First-principles data

Task: estimate the DFT-r2SCAN result for the (100) surface of MgSnP [P4/nmm] (13.1 Å film).
Answer: work function 4.2 eV

Q: What does mBEEF give for the (110) surface plane of tetragonal CuNiCoTi [P4mm] (8.4 Å thick layer) (remark: doubtful)?
A: The work function is 4.5 eV.